Computed values

Q: What does DFT-HSE06 give for La₃Ni₈Sn (space group Cm)?
A: The density of states within about 0.4 eV of the Fermi energy is 0.531 states/eV per atom.

Q: What does MGGAC give for Zr₂Ta₃C₅ (space group R-3m)?
A: The density of states within about 0.4 eV of the Fermi energy is 0.257 states/eV per atom.

Task: estimate the TM result for W substituting for Ti in CrTi2Ge2 (space group P4/mbm) (1 in 12).
Answer: density of states within about 0.4 eV of the Fermi energy 0.612 states/eV per atom

Task: estimate the optB86b-vdW result for an O_N center (site 2 of 3) in Zr₃Nb₂MoN₆ (space group P-6m2) (dopant: O, 16.7%).
Answer: density of states within about 0.4 eV of the Fermi energy 0.403 states/eV per atom